Calculated properties

crystal	space group	functional	result
RbAlBP₂O₈(OH)	P2₁/c	r2SCAN	elastic constant (C44) 31.0 GPa; elastic constant (C55) 38.6 GPa; elastic constant (C66) 60.6 GPa; elastic constant (C15) 14.7 GPa; elastic constant (C25) 18.7 GPa; elastic constant (C35) 9.1 GPa
Sc2OCl2	C2/m	r²SCAN+rVV10	elastic constant (C11) 41.2 GPa; elastic constant (C12) 13.0 GPa; elastic constant (C13) 15.0 GPa; elastic constant (C22) 120 GPa; elastic constant (C23) 30.3 GPa; elastic constant (C33) 105 GPa
BaTe₂F₁₀	C2/c	r²SCAN+rVV10	elastic constant (C11) 57.4 GPa; elastic constant (C12) 24.3 GPa; elastic constant (C13) 22.4 GPa; elastic constant (C22) 67.8 GPa; elastic constant (C23) 26.7 GPa; elastic constant (C33) 46.4 GPa
La4As2N2Se	C2/m	r²SCAN+rVV10	elastic constant (C46) -4.1 GPa
LaNi4P3	P4/mmm	r2SCAN	elastic constant (C11) 228 GPa; elastic constant (C12) 91.9 GPa; elastic constant (C13) 110 GPa; elastic constant (C33) 146 GPa; elastic constant (C44) 33.1 GPa; elastic constant (C66) 29.3 GPa
YAuSb	P6₃/mmc	r2SCAN	elastic constant (C11) 140 GPa; elastic constant (C12) 89.2 GPa; elastic constant (C13) 48.1 GPa; elastic constant (C33) 95.0 GPa; elastic constant (C44) 47.1 GPa
C₉H₁₁ClN₂O	P1̄	r²SCAN+rVV10	elastic constant (C45) -1.6 GPa; elastic constant (C46) 0.6 GPa; elastic constant (C56) -1.0 GPa
Fe₂Ga	Pnma	r2SCAN	elastic constant (C44) 97.1 GPa; elastic constant (C55) 21.9 GPa; elastic constant (C66) 105 GPa
V13Ga3	Amm2	r2SCAN	elastic constant (C44) 88.8 GPa; elastic constant (C55) 61.5 GPa; elastic constant (C66) 73.0 GPa
Li7VN4	P42/nmc	r2SCAN	elastic constant (C11) 173 GPa; elastic constant (C12) 77.7 GPa; elastic constant (C13) 4.5 GPa; elastic constant (C33) 230 GPa; elastic constant (C44) 48.0 GPa; elastic constant (C66) 115 GPa
RbCrP₂O₇	P2₁/c	r²SCAN+U	elastic constant (C46) -0.6 GPa
tetragonal SrTiO3	I4/mcm	r2SCAN	elastic constant (C11) 338 GPa; elastic constant (C12) 95.0 GPa; elastic constant (C13) 118 GPa; elastic constant (C33) 344 GPa; elastic constant (C44) 110 GPa; elastic constant (C66) 117 GPa
SrZn₂	Imma	r2SCAN	elastic constant (C11) 83.3 GPa; elastic constant (C12) 17.8 GPa; elastic constant (C13) 35.4 GPa; elastic constant (C22) 71.8 GPa; elastic constant (C23) 25.6 GPa; elastic constant (C33) 50.8 GPa
ordered Co₃Ge₀.₅Si₀.₅	P4/mmm	r2SCAN	elastic constant (C11) 355 GPa; elastic constant (C12) 92.7 GPa; elastic constant (C13) 165 GPa; elastic constant (C33) 265 GPa; elastic constant (C44) 138 GPa; elastic constant (C66) 56.6 GPa
RbHTeOF₄	C2/c	r2SCAN	elastic constant (C46) 0.5 GPa
MgMn₄O₄F₆	P1	r²SCAN+U	elastic constant (C45) 7.0 GPa; elastic constant (C46) 1.2 GPa; elastic constant (C56) 10.3 GPa
C₁₄H₁₈Cu₂N₂O₁₄	P1̄	r²SCAN+rVV10	elastic constant (C44) 18.6 GPa; elastic constant (C55) 27.3 GPa; elastic constant (C66) 28.7 GPa; elastic constant (C14) 16.4 GPa; elastic constant (C15) 16.5 GPa; elastic constant (C16) 21.8 GPa
Sc₂TiNiCu₂Al₃	Amm2	r2SCAN	elastic constant (C44) 69.4 GPa; elastic constant (C55) 94.7 GPa; elastic constant (C66) 107 GPa
Pd₃Pt₃Zn₂	Pmmm	r2SCAN	elastic constant (C11) 241 GPa; elastic constant (C12) 176 GPa; elastic constant (C13) 191 GPa; elastic constant (C22) 234 GPa; elastic constant (C23) 182 GPa; elastic constant (C33) 245 GPa
Ti2TaO6	C2/m	r²SCAN+U	elastic constant (C11) 441 GPa; elastic constant (C12) 168 GPa; elastic constant (C13) 185 GPa; elastic constant (C22) 387 GPa; elastic constant (C23) 170 GPa; elastic constant (C33) 353 GPa
γ-Fe₂WO₆	-	r²SCAN+U	elastic constant (C44) 92.9 GPa; elastic constant (C55) 112 GPa; elastic constant (C66) 63.9 GPa
SrSc2(SeO3)4	P-1	r2SCAN	elastic constant (C11) 111 GPa; elastic constant (C12) 25.0 GPa; elastic constant (C13) 41.9 GPa; elastic constant (C22) 57.4 GPa; elastic constant (C23) 32.8 GPa; elastic constant (C33) 85.6 GPa
BaPtAl₂	Cmcm	r2SCAN	elastic constant (C11) 143 GPa; elastic constant (C12) 31.8 GPa; elastic constant (C13) 47.4 GPa; elastic constant (C22) 80.7 GPa; elastic constant (C23) 41.6 GPa; elastic constant (C33) 111 GPa
La₅In	Cmmm	r2SCAN	elastic constant (C11) 50.5 GPa; elastic constant (C12) 15.8 GPa; elastic constant (C13) 25.4 GPa; elastic constant (C22) 37.4 GPa; elastic constant (C23) 20.7 GPa; elastic constant (C33) 45.0 GPa
C14 TiZn₂	-	r2SCAN	elastic constant (C11) 225 GPa; elastic constant (C12) 63.7 GPa; elastic constant (C13) 65.7 GPa; elastic constant (C33) 223 GPa; elastic constant (C44) 75.5 GPa
C₆H₈CdN₁₀O₄	C2/c	r²SCAN+rVV10	elastic constant (C11) 66.4 GPa; elastic constant (C12) 22.5 GPa; elastic constant (C13) 18.9 GPa; elastic constant (C22) 28.6 GPa; elastic constant (C23) 15.1 GPa; elastic constant (C33) 18.9 GPa
Cs₂H₆TeO₆Cl₂	P2₁/c	r2SCAN	elastic constant (C44) 8.7 GPa; elastic constant (C55) 8.7 GPa; elastic constant (C66) 10.5 GPa; elastic constant (C15) -2.1 GPa; elastic constant (C25) 4.1 GPa; elastic constant (C35) 0.1 GPa
Ba₄In₂Te₂Se₅	P4/mbm	r²SCAN+rVV10	elastic constant (C11) 53.3 GPa; elastic constant (C12) 24.5 GPa; elastic constant (C13) 19.9 GPa; elastic constant (C33) 70.2 GPa; elastic constant (C44) 15.8 GPa; elastic constant (C66) 22.6 GPa
C4H12Cl4N2Pt	Cmce	r²SCAN+rVV10	elastic constant (C44) 4.1 GPa; elastic constant (C55) 11.1 GPa; elastic constant (C66) 1.6 GPa
EuFe₄Al₈	I4/mmm	r2SCAN	elastic constant (C11) 255 GPa; elastic constant (C12) 23.1 GPa; elastic constant (C13) 34.3 GPa; elastic constant (C33) 248 GPa; elastic constant (C44) 65.3 GPa; elastic constant (C66) 67.1 GPa
Si2Se3S	Cm	r²SCAN+rVV10	elastic constant (C11) 22.2 GPa; elastic constant (C12) 5.0 GPa; elastic constant (C13) 3.1 GPa; elastic constant (C22) 108 GPa; elastic constant (C23) -0.6 GPa; elastic constant (C33) 21.7 GPa
InS	R3m	r2SCAN	elastic constant (C11) 78.9 GPa; elastic constant (C12) 30.8 GPa; elastic constant (C13) 9.8 GPa; elastic constant (C33) 19.9 GPa; elastic constant (C44) 12.3 GPa; elastic constant (C14) 2.2 GPa